Calculated properties

When plutonium hexaboride (PuB6) in Pm-3m is calculated with r²SCAN, the computed band-gap energy is 0.00 eV.
We ran r²SCAN on SrTcO3 in Pm-3m and found that its net magnetic moment μ is 0.00 μB/atom.